Relaxed structures from a DFT study of interstitial H near the interface of ZrO2/SiO2 on Si(001)

They can include metastable forms and reference structures, such as a clean host or a free molecule. Learned potentials proposed many of the starting structures, and made any amorphous part.

A periodic cell (H5O130Si122Zr33, charge -1), relaxed in r2SCAN:
290
Lattice="10.8885 0 0 0 10.8885 0 1.0815 -0.3679 38.1182" pbc="T T T"
O 2.852 2.713 0.18
Si 4.031 3.84 0.286
O 8.311 8.103 0.257
Si 9.46 9.252 0.306
Si 1.586 1.715 0.417
Si 1.982 7.01 0.387
Si 4.087 9.355 0.411
Si 7.192 6.955 0.519
Si 7.518 1.785 0.569
Si 9.185 3.568 0.623
Si 2.819 0.027 1.614
Si 0.239 8.124 1.572
Si 8.477 0.01 1.739
Si 5.674 2.762 1.655
Si 3.025 5.44 1.735
Si 8.302 5.367 1.818
Si 5.618 8.18 1.758
Si 0.1 2.743 1.869
Si 4.267 1.357 2.978
Si 9.778 6.775 3.022
Si 1.528 9.514 3.017
Si 1.558 4.137 3.086
Si 4.333 6.786 3.144
Si 7.023 9.557 3.062
Si 9.779 1.282 3.216
Si 6.92 4.081 3.174
Si 5.62 0.012 4.4
Si 2.926 2.716 4.389
Si 2.907 8.173 4.407
Si 8.395 8.151 4.388
Si 8.343 2.691 4.463
Si 5.639 5.449 4.549
Si 0.211 5.469 4.46
Si 0.252 10.819 4.512
Si 6.973 1.346 5.803
Si 1.603 1.355 5.808
Si 4.245 4.062 5.82
Si 9.728 4.075 5.799
Si 1.562 6.828 5.804
Si 7.05 6.819 5.824
Si 4.279 9.527 5.785
Si 9.728 9.482 5.815
Si 8.355 -0.02 7.137
Si 2.945 0.002 7.183
Si 0.21 2.711 7.155
Si 5.63 2.714 7.161
Si 8.387 5.435 7.187
Si 2.904 5.454 7.156
Si 11.087 8.143 7.186
Si 5.656 8.175 7.161
Si 9.71 1.345 8.501
Si 4.308 1.365 8.55
Si 1.555 4.1 8.518
Si 6.993 4.068 8.523
Si 4.288 6.793 8.517
Si 1.563 9.513 8.524
Si 7.021 9.531 8.531
Si 9.737 6.793 8.564
Si 5.688 0.011 9.897
Si 11.05 -0.035 9.858
Si 8.342 2.693 9.88
Si 2.948 2.77 9.867
Si 5.643 5.431 9.89
Si 11.091 5.428 9.914
Si 2.944 8.165 9.883
Si 8.361 8.162 9.909
Si 1.554 1.367 11.106
Si 9.676 4.07 11.229
Si 1.579 6.807 11.248
Si 4.346 9.522 11.228
Si 7.021 1.346 11.318
Si 4.311 4.091 11.305
Si 6.983 6.8 11.257
Si 9.7 9.523 11.299
Si 2.961 0.073 12.435
Si 11.054 2.643 12.47
Si 8.331 5.444 12.615
Si 2.959 5.502 12.639
Si 11.104 8.16 12.612
Si 8.324 -0.05 12.73
Si 5.673 2.717 12.694
Si 5.673 8.169 12.664
Si 1.524 4.029 13.748
Si 1.662 9.596 13.781
Si 4.272 1.3 13.967
Si 9.776 1.313 13.968
Si 9.727 6.803 13.968
Si 7.004 4.106 14.077
Si 4.247 6.907 14.083
Si 6.995 9.47 14.189
Si 2.619 2.509 15.109
Si 10.934 5.173 15.112
Si 0.551 0.173 15.202
Si 8.721 2.953 15.242
Si 3.271 8.762 15.259
Si 5.088 10.388 15.277
Si 5.84 5.757 15.357
Si 8.237 7.837 15.498
O 1.561 1.38 15.644
O 9.84 4.073 15.713
O 7.056 6.755 15.8
H 0.839 5.804 16.188
O 3.051 3.324 16.444
O 8.181 2.181 16.575
O 11.193 10.237 16.599
H 5.364 -0.067 16.677
O 2.483 8.642 16.722
O 5.091 5.421 16.763
O 8.909 8.103 16.977
Si 1.28 9.357 17.578
O 6.486 3.586 17.906
Si 2.584 3.382 17.998
O 10.021 5.921 18.011
Si 7.859 2.738 18.067
O 1.065 3.992 18.103
Si 5.309 4.664 18.171
Si 9.777 7.511 18.233
O 11.221 8.241 18.258
O 9.231 3.487 18.541
O 2.656 1.898 18.603
O 3.826 4.204 18.673
Si 10.503 4.515 18.687
O 1.966 10.263 18.723
O 7.427 1.55 19.043
O 5.932 5.595 19.335
Si 2.062 0.758 19.572
O 8.992 7.762 19.651
O 11.45 1.26 19.947
O 6.632 10.124 20.038
O 10.744 4.782 20.249
Si 7.52 0.581 20.325
O 9.115 0.278 20.481
O 2.946 0.578 20.903
Si 6.39 5.23 20.855
Si 10.379 1.042 21.119
O 7.84 4.577 21.095
Si 9.204 8.035 21.249
Zr 5.964 8.849 21.392
O 5.307 4.182 21.491
O 6.379 6.7 21.551
O 10.408 8.98 21.56
O 7.077 1.237 21.721
O 3.266 5.769 21.728
O 10.026 2.438 21.924
Zr 9.733 4.492 21.879
O 4.108 8.25 21.887
O 9.336 6.633 22.107
O 7.876 8.635 22.073
O 2.885 3.152 22.202
O 1.529 7.667 22.237
Si 3.914 4.382 22.257
O 11.018 0.295 22.408
Si 3.012 7.194 22.44
O 5.312 10.353 22.654
Zr 3.189 1.039 22.834
O 11.316 4.829 23.199
Zr 0.674 9.232 23.185
Zr 7.602 6.682 23.397
O 2.564 9.965 23.357
Zr 6.591 0.882 23.636
O 4.909 1.999 23.689
O 1.622 1.815 23.806
O 3.87 4.616 23.908
O 6.481 5.057 23.902
O 8.873 4.897 23.988
Zr 10.439 1.553 24.062
O 8.421 2.023 24.078
O 3.353 7.23 24.106
O 5.888 7.673 24.082
Zr 1.868 3.84 24.231
Zr 4.419 9.239 24.243
Zr 10.434 6.034 24.836
O 11.465 7.848 24.764
O 10.643 10.617 24.828
O 8.739 7.483 24.866
O 6.25 10.167 24.973
Zr 7.522 3.651 25.129
Zr 5.041 5.971 25.073
O 3.731 0.328 25.163
O 11.005 3.115 25.332
O 6.602 1.7 25.648
O 1.4 5.488 25.551
Zr 4.554 2.228 25.856
O 2.726 3.044 25.987
O 5.599 4.043 26.022
Zr 2.143 7.327 26.131
O 3.733 8.769 26.144
O 6.713 6.293 26.42
O 3.773 6.045 26.617
O 8.599 9.784 26.617
O 9.799 6.019 26.709
Zr 6.796 -0.228 26.886
Zr 8.304 7.61 26.896
Zr 10.515 10.437 26.915
O 1.487 0.808 26.984
O 8.01 3.773 27.027
O 1.292 9.146 26.994
Zr 3.037 10.475 27.048
O 9.931 1.493 27.115
Zr 0.953 2.758 27.266
O 4.729 0.878 27.464
O 6.496 8.831 27.705
Zr 6.508 4.928 28.02
O 9.979 7.976 28.141
O 1.887 6.876 28.171
O 7.291 1.141 28.314
O 10.403 3.958 28.328
O 2.272 3.78 28.448
Zr 8.907 2.506 28.54
O 4.923 3.655 28.555
Zr 3.371 5.49 28.635
O 8.035 6.203 28.672
Zr 9.978 5.902 28.917
O 5.228 6.401 28.99
O 2.835 9.665 29.008
O 10.615 10.378 28.996
Zr 0.848 8.55 29.129
Zr 5.615 1.866 29.374
O 0.876 1.921 29.487
O 7.313 3.487 29.553
Zr 5.802 8.345 29.593
O 5.435 10.519 29.819
O 3.717 1.519 30.029
O 11.094 6.99 30.27
O 9.241 1.881 30.446
Zr 2.338 2.996 30.386
O 2.879 5.155 30.512
O 7.449 8.212 30.538
Zr 3.608 10.36 30.71
Zr 10.896 0.528 30.755
O 9.564 4.692 30.93
O 0.948 9.444 31.009
O 4.496 8.527 31.139
O 5.866 2.48 31.419
Zr 7.938 3.264 31.582
O 1.898 0.995 31.769
O 1.071 3.758 31.851
Si 7.789 8.425 32.112
O 3.561 3.463 32.203
Si 10.599 4.57 32.163
O 7.066 4.938 32.264
O 9.257 7.895 32.377
Zr 11.279 7.964 32.367
O 7.545 9.985 32.436
O 9.938 0.152 32.497
O 2.414 7.299 32.477
Si 4.823 2.603 32.674
Zr 2.574 5.315 32.651
O 7.845 1.736 32.839
O 11.229 5.891 32.822
O 3.007 9.862 32.781
O 6.615 7.591 32.937
O 4.203 1.132 33.012
Si 8.445 0.267 33.108
Si 2.686 0.506 33.139
O 4.772 6.013 33.215
O 9.788 3.646 33.275
Si 6.411 5.97 33.29
Zr 4.222 8.122 33.34
O 5.438 3.282 34.029
O 11.2 8.771 34.19
H 5.109 9.535 34.205
O 1.895 0.808 34.485
O 2.389 5.166 34.622
O 8.289 0.072 34.73
O 7.215 5.817 34.707
Si 9.995 3.46 34.924
O 3.367 7.574 35.077
O 11.508 2.899 35.298
O 3.493 2.52 35.537
O 8.802 2.521 35.454
O 9.652 4.921 35.52
O 9.241 7.482 35.47
Si 1.953 1.959 35.624
Si 5.117 2.779 35.553
Si 2.391 6.412 35.648
Si 10.743 8.14 35.587
Si 7.83 1.244 35.737
O 6.222 1.577 35.736
Si 8.492 6.061 35.678
O 11.777 6.955 35.961
O 5.426 3.793 36.809
O 10.802 9.216 36.842
O 1.858 1.259 37.094
O 2.807 5.831 37.125
O 8.185 0.772 37.241
O 7.858 5.987 37.181
H 5.82 9.554 37.323
H 10.766 3.635 37.424
O 4.089 7.84 38.082

A periodic cell (H5O130Si122Zr33, net moment 1 μB), relaxed in r2SCAN:
290
Lattice="10.8885 0 0 0 10.8885 0 1.0815 -0.3679 38.1182" pbc="T T T"
O 2.85 2.724 0.208
Si 4.032 3.846 0.272
O 8.314 8.107 0.284
Si 9.462 9.255 0.289
Si 1.584 1.719 0.406
Si 1.984 7.008 0.366
Si 4.093 9.358 0.391
Si 7.522 1.79 0.548
Si 7.195 6.955 0.506
Si 9.193 3.574 0.606
Si 2.826 0.03 1.611
Si 0.244 8.125 1.577
Si 8.476 0.016 1.74
Si 5.679 2.765 1.658
Si 3.025 5.444 1.741
Si 8.309 5.365 1.818
Si 5.62 8.185 1.755
Si 0.097 2.746 1.871
Si 4.269 1.36 2.971
Si 9.78 6.777 3.014
Si 1.532 9.519 3.01
Si 1.56 4.137 3.079
Si 4.334 6.793 3.138
Si 7.025 9.559 3.054
Si 9.777 1.286 3.214
Si 6.923 4.085 3.17
Si 5.624 0.016 4.402
Si 2.929 2.717 4.394
Si 2.908 8.179 4.413
Si 8.396 8.153 4.391
Si 8.344 2.696 4.471
Si 0.211 5.469 4.464
Si 0.253 10.822 4.513
Si 5.638 5.452 4.551
Si 6.975 1.348 5.803
Si 1.602 1.357 5.807
Si 4.247 4.066 5.818
Si 9.73 4.079 5.801
Si 1.563 6.83 5.801
Si 7.05 6.821 5.822
Si 4.282 9.533 5.783
Si 9.73 9.484 5.813
Si 8.357 -0.018 7.143
Si 2.946 0.005 7.189
Si 0.211 2.713 7.163
Si 5.631 2.717 7.168
Si 8.386 5.438 7.193
Si 2.906 5.456 7.163
Si 11.087 8.145 7.191
Si 5.657 8.178 7.166
Si 9.711 1.347 8.504
Si 1.557 4.102 8.521
Si 6.994 4.07 8.526
Si 4.29 6.796 8.518
Si 1.564 9.515 8.525
Si 7.022 9.532 8.533
Si 4.307 1.367 8.552
Si 9.737 6.796 8.566
Si 5.688 0.013 9.903
Si 11.051 -0.034 9.865
Si 8.342 2.694 9.889
Si 2.948 2.772 9.875
Si 5.643 5.433 9.898
Si 11.091 5.43 9.92
Si 2.945 8.167 9.89
Si 8.361 8.163 9.917
Si 1.554 1.367 11.11
Si 9.677 4.072 11.233
Si 4.348 9.522 11.23
Si 7.02 1.347 11.323
Si 4.312 4.092 11.31
Si 1.579 6.808 11.251
Si 6.983 6.801 11.262
Si 9.699 9.525 11.303
Si 2.962 0.074 12.445
Si 11.054 2.643 12.48
Si 8.331 5.444 12.627
Si 2.958 5.504 12.646
Si 11.103 8.16 12.619
Si 8.322 -0.051 12.738
Si 5.673 2.718 12.704
Si 5.674 8.171 12.673
Si 1.523 4.033 13.752
Si 1.662 9.594 13.783
Si 4.272 1.301 13.975
Si 9.775 1.312 13.971
Si 9.728 6.803 13.973
Si 7.004 4.106 14.084
Si 4.245 6.91 14.086
Si 6.995 9.471 14.196
Si 2.618 2.513 15.118
Si 10.936 5.175 15.124
Si 0.55 0.169 15.211
Si 8.72 2.949 15.254
Si 3.269 8.764 15.27
Si 5.09 10.392 15.288
Si 5.835 5.758 15.369
Si 8.239 7.838 15.51
O 1.558 1.38 15.636
O 9.842 4.071 15.706
O 7.055 6.755 15.791
H 0.846 5.806 16.196
O 3.046 3.329 16.446
O 8.181 2.173 16.578
O 11.193 10.229 16.598
H 5.371 -0.062 16.685
O 2.478 8.637 16.722
O 5.081 5.429 16.767
O 8.91 8.102 16.98
Si 1.279 9.353 17.589
O 6.487 3.594 17.879
Si 2.58 3.382 18.006
O 10.019 5.917 18
Si 7.853 2.739 18.072
O 1.061 3.992 18.099
Si 5.308 4.664 18.176
Si 9.775 7.504 18.242
O 11.22 8.234 18.258
O 9.229 3.486 18.532
O 2.651 1.892 18.595
O 3.826 4.2 18.673
Si 10.5 4.514 18.693
O 1.969 10.262 18.721
O 7.406 1.558 19.045
O 5.936 5.591 19.334
Si 2.063 0.757 19.577
O 8.986 7.754 19.651
O 11.45 1.257 19.945
O 6.629 10.122 20.029
O 10.74 4.787 20.248
Si 7.515 0.578 20.323
O 9.113 0.283 20.46
O 2.951 0.576 20.901
Si 6.392 5.229 20.858
Si 10.373 1.04 21.114
O 7.841 4.572 21.087
Si 9.202 8.033 21.251
Zr 5.963 8.85 21.391
O 5.307 4.181 21.487
O 6.381 6.699 21.549
O 10.409 8.977 21.547
O 7.079 1.23 21.721
O 3.265 5.765 21.725
O 10.023 2.438 21.915
Zr 9.73 4.49 21.885
O 4.109 8.246 21.884
O 9.332 6.632 22.107
O 7.876 8.638 22.072
O 2.886 3.148 22.199
O 1.529 7.665 22.229
Si 3.914 4.379 22.256
O 11.005 0.291 22.404
Si 3.011 7.191 22.436
O 5.311 10.351 22.653
Zr 3.19 1.037 22.837
O 11.314 4.828 23.195
Zr 0.672 9.229 23.178
Zr 7.599 6.683 23.4
O 2.561 9.963 23.351
Zr 6.591 0.879 23.638
O 4.91 1.998 23.689
O 1.618 1.813 23.8
O 3.869 4.613 23.906
O 6.48 5.055 23.901
O 8.871 4.895 23.985
Zr 10.436 1.55 24.06
O 8.419 2.023 24.076
O 3.351 7.227 24.102
O 5.885 7.671 24.082
Zr 1.866 3.838 24.227
Zr 4.416 9.235 24.239
Zr 10.433 6.031 24.834
O 11.464 7.844 24.758
O 10.643 10.615 24.826
O 8.739 7.482 24.866
O 6.244 10.165 24.973
Zr 7.52 3.649 25.128
Zr 5.039 5.968 25.072
O 3.725 0.328 25.157
O 11.002 3.114 25.329
O 1.399 5.485 25.549
O 6.601 1.699 25.648
Zr 4.553 2.229 25.853
O 2.723 3.042 25.983
O 5.597 4.042 26.023
Zr 2.14 7.326 26.125
O 3.73 8.767 26.139
O 6.712 6.29 26.419
O 3.77 6.046 26.617
O 8.596 9.783 26.615
O 9.797 6.015 26.708
Zr 6.792 -0.232 26.885
Zr 8.302 7.609 26.895
Zr 10.512 10.436 26.91
O 1.483 0.807 26.985
O 8.008 3.771 27.027
O 1.289 9.145 26.988
Zr 3.034 10.475 27.039
O 9.929 1.492 27.113
Zr 0.95 2.758 27.26
O 4.725 0.878 27.461
O 6.498 8.825 27.704
Zr 6.506 4.927 28.019
O 9.978 7.975 28.137
O 1.875 6.87 28.167
O 7.288 1.138 28.314
O 10.401 3.955 28.329
O 2.271 3.777 28.446
Zr 8.904 2.504 28.535
O 4.921 3.652 28.558
Zr 3.366 5.49 28.629
O 8.036 6.198 28.673
Zr 9.978 5.901 28.91
O 5.224 6.399 28.991
O 2.837 9.652 28.997
O 10.615 10.375 28.996
Zr 0.849 8.55 29.121
Zr 5.612 1.862 29.369
O 0.876 1.92 29.491
O 7.311 3.484 29.553
Zr 5.801 8.342 29.589
O 5.426 10.511 29.811
O 3.716 1.513 30.035
O 11.088 6.997 30.274
O 9.238 1.878 30.446
Zr 2.338 2.994 30.381
O 2.869 5.161 30.51
O 7.449 8.212 30.538
Zr 10.896 0.527 30.75
Zr 3.597 10.351 30.699
O 9.565 4.687 30.933
O 0.967 9.445 31.005
O 4.499 8.526 31.146
O 5.871 2.471 31.42
Zr 7.939 3.26 31.573
O 1.9 0.995 31.774
O 1.076 3.756 31.855
Si 7.788 8.429 32.111
O 3.569 3.469 32.196
Si 10.603 4.568 32.162
O 7.068 4.936 32.265
Zr 11.278 7.962 32.348
O 9.255 7.903 32.387
O 7.537 9.988 32.437
O 9.939 0.144 32.495
O 2.414 7.303 32.486
Zr 2.577 5.319 32.638
Si 4.826 2.606 32.668
O 11.23 5.892 32.819
O 3.021 9.866 32.786
O 7.852 1.742 32.851
O 6.615 7.593 32.939
O 4.205 1.146 33.037
Si 8.447 0.267 33.102
Si 2.692 0.509 33.138
O 4.771 6.014 33.216
O 9.795 3.647 33.282
Si 6.41 5.972 33.283
Zr 4.228 8.127 33.334
O 5.439 3.29 34.026
O 11.21 8.765 34.185
H 5.103 9.516 34.256
O 1.899 0.808 34.487
O 2.381 5.157 34.618
O 8.294 0.069 34.73
O 7.215 5.818 34.706
Si 9.998 3.461 34.922
O 3.369 7.569 35.083
O 11.509 2.9 35.313
O 8.811 2.522 35.471
Si 5.12 2.78 35.541
O 9.655 4.919 35.531
O 9.245 7.482 35.481
Si 1.955 1.962 35.616
O 3.496 2.523 35.557
Si 2.39 6.407 35.632
Si 10.751 8.134 35.573
Si 7.832 1.245 35.724
O 6.225 1.584 35.741
Si 8.495 6.06 35.666
O 11.782 6.956 35.978
O 5.427 3.794 36.807
O 10.802 9.215 36.836
O 1.859 1.262 37.096
O 2.81 5.821 37.119
O 8.177 0.767 37.238
O 7.86 5.989 37.178
H 5.82 9.554 37.3
H 10.791 3.657 37.421
O 4.091 7.841 38.088

A periodic cell (H5O130Si122Zr33, net moment 1 μB), relaxed in r2SCAN:
290
Lattice="10.8885 0 0 0 10.8885 0 1.0815 -0.3679 38.1182" pbc="T T T"
O 2.857 2.755 0.174
O 8.309 8.123 0.213
Si 4.032 3.885 0.322
Si 9.445 9.286 0.288
Si 1.979 7.058 0.414
Si 4.083 9.393 0.441
Si 1.583 1.776 0.46
Si 7.173 7.001 0.523
Si 7.497 1.807 0.557
Si 9.17 3.592 0.626
Si 2.81 0.066 1.631
Si 0.226 8.166 1.572
Si 8.466 0.038 1.729
Si 5.671 2.789 1.668
Si 8.287 5.399 1.809
Si 3.016 5.479 1.755
Si 5.617 8.219 1.78
Si 0.086 2.789 1.896
Si 4.265 1.387 2.993
Si 9.769 6.803 3.018
Si 1.521 9.544 3.025
Si 1.553 4.173 3.109
Si 7.026 9.591 3.076
Si 9.77 1.303 3.218
Si 6.921 4.109 3.18
Si 4.333 6.817 3.161
Si 5.62 0.04 4.412
Si 2.924 2.744 4.402
Si 2.903 8.201 4.417
Si 8.395 8.175 4.394
Si 0.246 -0.044 4.52
Si 8.341 2.714 4.468
Si 0.202 5.504 4.47
Si 5.638 5.47 4.559
Si 1.603 1.375 5.815
Si 6.976 1.369 5.812
Si 4.248 4.082 5.831
Si 9.729 4.095 5.804
Si 7.053 6.838 5.831
Si 1.562 6.853 5.814
Si 4.281 9.548 5.793
Si 9.73 9.5 5.824
Si 8.357 -0.003 7.143
Si 2.947 0.019 7.191
Si 0.212 2.73 7.161
Si 5.634 2.732 7.172
Si 2.905 5.472 7.163
Si 8.389 5.451 7.193
Si 5.658 8.191 7.166
Si 11.09 8.162 7.197
Si 9.718 1.356 8.506
Si 1.562 4.111 8.524
Si 7.001 4.08 8.532
Si 4.294 6.804 8.522
Si 1.571 9.526 8.533
Si 7.027 9.542 8.536
Si 4.315 1.375 8.557
Si 9.745 6.803 8.571
Si 5.694 0.017 9.905
Si 11.057 -0.026 9.863
Si 8.351 2.7 9.885
Si 2.957 2.779 9.871
Si 5.649 5.441 9.895
Si 11.099 5.436 9.921
Si 2.953 8.172 9.89
Si 8.369 8.171 9.912
Si 1.568 1.37 11.109
Si 9.692 4.069 11.235
Si 4.358 9.521 11.237
Si 7.033 1.348 11.323
Si 4.322 4.096 11.308
Si 1.591 6.81 11.255
Si 6.994 6.806 11.259
Si 9.711 9.527 11.303
Si 2.969 0.069 12.439
Si 11.073 2.641 12.476
Si 8.344 5.445 12.611
Si 2.972 5.503 12.646
Si 11.116 8.162 12.617
Si 8.337 -0.051 12.735
Si 5.683 2.717 12.694
Si 5.689 8.166 12.675
Si 1.547 4.021 13.756
Si 1.678 9.587 13.792
Si 4.291 1.29 13.963
Si 9.802 1.301 13.969
Si 9.743 6.793 13.966
Si 7.022 4.103 14.07
Si 4.267 6.896 14.094
Si 7.016 9.464 14.198
Si 2.643 2.491 15.108
Si 10.952 5.165 15.111
Si 0.572 0.158 15.221
Si 8.743 2.948 15.221
Si 3.296 8.753 15.262
Si 5.108 10.384 15.28
Si 5.861 5.74 15.367
Si 8.257 7.82 15.499
O 1.577 1.373 15.649
O 9.857 4.065 15.713
O 7.067 6.748 15.81
H 0.859 5.798 16.185
O 8.189 2.163 16.542
O 3.097 3.278 16.455
O 11.231 10.23 16.629
H 5.375 -0.063 16.679
O 2.515 8.626 16.728
O 5.132 5.378 16.779
O 8.945 8.063 16.978
Si 1.316 9.331 17.593
O 6.489 3.507 17.938
Si 7.877 2.679 18.044
Si 2.611 3.323 18.001
O 10.065 5.866 17.994
O 1.084 3.918 18.087
Si 5.324 4.602 18.177
Si 9.821 7.456 18.215
O 11.257 8.2 18.256
O 9.24 3.437 18.534
O 2.691 1.845 18.622
O 3.838 4.162 18.685
Si 10.526 4.451 18.661
O 2.01 10.208 18.76
O 7.482 1.452 18.99
O 5.949 5.517 19.36
Si 2.126 0.704 19.609
O 9.035 7.665 19.643
O 0.632 1.197 20.015
O 6.7 10.014 19.976
O 10.771 4.706 20.23
Si 7.599 0.466 20.251
O 9.193 0.156 20.392
O 3.009 0.536 20.941
Si 6.412 5.138 20.867
Si 10.398 0.937 21.119
O 7.871 4.518 21.134
Si 9.283 7.938 21.23
Zr 6.029 8.76 21.337
O 5.361 4.08 21.536
O 10.508 8.861 21.52
O 6.393 6.607 21.573
O 7.201 1.115 21.665
O 3.357 5.658 21.844
O 10.024 2.332 21.917
Zr 9.783 4.381 21.855
O 4.169 8.171 21.967
O 7.938 8.532 22.036
O 9.418 6.547 22.119
O 2.902 3.089 22.253
Si 3.992 4.259 22.347
O 1.588 7.55 22.291
O 10.932 0.168 22.451
Si 3.077 7.096 22.493
O 5.427 10.238 22.599
Zr 3.238 1.017 22.89
O 11.348 4.706 23.188
Zr 0.737 9.158 23.169
Zr 7.647 6.586 23.351
O 2.604 9.898 23.366
O 5.063 1.946 23.514
Zr 6.677 0.808 23.562
O 1.56 1.707 23.799
O 3.984 4.429 24.027
O 8.91 4.825 23.988
O 6.521 5.005 23.983
Zr 10.432 1.455 24.076
O 8.443 1.975 24.086
O 3.416 7.122 24.149
O 5.953 7.596 24.098
Zr 4.495 9.16 24.178
Zr 1.904 3.688 24.277
Zr 10.535 5.968 24.719
O 8.808 7.41 24.808
O 11.499 7.828 24.784
O 6.304 10.126 24.94
O 10.597 10.536 24.927
O 3.809 0.346 25.114
Zr 7.568 3.594 25.137
Zr 5.082 5.956 25.121
O 10.986 3.012 25.386
O 1.453 5.453 25.498
O 6.582 1.704 25.608
Zr 4.509 2.343 25.601
O 3.687 8.766 26.044
O 2.661 3.017 26.11
Zr 2.158 7.308 26.129
O 5.672 4.101 26.162
O 6.691 6.456 26.528
O 9.905 5.985 26.653
O 3.795 6.056 26.671
Zr 6.747 -0.114 26.828
Zr 8.472 7.497 26.808
O 8.495 9.661 26.815
O 8.046 3.802 27.041
Zr 10.499 10.314 26.968
Zr 3.185 10.514 26.997
O 1.51 0.72 27.082
O 1.374 9.131 27.069
O 9.906 1.375 27.229
Zr 0.95 2.664 27.284
O 4.696 1.061 27.481
O 5.768 9.341 27.76
Zr 6.533 4.985 28.026
O 10.126 7.983 28.068
O 1.823 6.782 28.176
O 7.219 1.197 28.369
O 10.414 3.917 28.351
Zr 8.874 2.514 28.531
O 2.214 3.761 28.52
Zr 3.365 5.43 28.632
O 8.171 6.187 28.633
O 4.877 3.821 28.675
Zr 10.107 5.89 28.855
O 5.194 6.461 29.012
O 3.109 9.569 29.013
Zr 0.979 8.534 29.116
O 10.651 10.301 29.108
Zr 5.537 1.99 29.309
Zr 5.458 8.407 29.478
O 0.865 1.888 29.578
O 7.283 3.534 29.553
O 3.636 1.508 30.031
O 5.483 -0.124 30.259
O 11.11 7.052 30.292
Zr 2.304 3.01 30.42
O 7.184 8.357 30.379
O 9.22 1.898 30.457
O 2.847 5.189 30.548
Zr 10.831 0.543 30.767
Zr 3.353 10.429 30.804
O 9.554 4.717 30.918
H 6.137 -0.251 30.974
O 1.216 9.469 31.028
O 4.378 8.658 31.202
O 5.805 2.595 31.429
Zr 7.892 3.326 31.556
O 1.906 0.978 31.879
O 1.029 3.786 31.902
Si 7.645 8.51 31.922
O 9.156 8.054 32.134
Si 10.546 4.606 32.176
O 7.063 5.027 32.247
O 3.491 3.469 32.266
Zr 11.161 7.998 32.296
O 7.379 10.075 32.325
O 9.84 0.079 32.483
O 2.395 7.316 32.495
Si 4.816 2.687 32.717
Zr 2.501 5.277 32.653
O 7.801 1.776 32.798
O 11.172 5.951 32.811
O 6.559 7.679 32.87
O 3.12 9.946 33.022
Si 8.348 0.293 33.073
O 4.227 1.216 33.13
O 4.735 6.065 33.167
Zr 4.037 8.068 33.249
Si 2.709 0.6 33.272
O 9.736 3.699 33.288
Si 6.383 6.052 33.258
O 5.421 3.397 34.059
O 11.121 8.767 34.126
O 1.864 0.893 34.573
O 2.402 5.266 34.62
O 8.133 0.078 34.684
O 7.145 5.93 34.692
Si 9.941 3.504 34.94
O 3.363 7.672 35.089
O 11.476 2.998 35.308
O 8.781 2.504 35.416
O 9.203 7.517 35.432
O 9.552 4.95 35.534
O 3.456 2.639 35.555
Si 5.089 2.873 35.584
Si 10.699 8.179 35.565
Si 7.768 1.267 35.729
O 6.163 1.632 35.72
Si 1.919 2.074 35.689
Si 8.421 6.12 35.685
Si 2.384 6.493 35.672
O 11.759 7.013 35.924
O 5.429 3.86 36.839
O 10.77 9.257 36.807
O 1.83 1.36 37.14
O 2.795 5.902 37.129
O 8.139 0.794 37.222
O 7.787 6.066 37.178
H 5.816 9.587 37.344
H 10.751 3.657 37.426
O 4.092 7.878 38.085
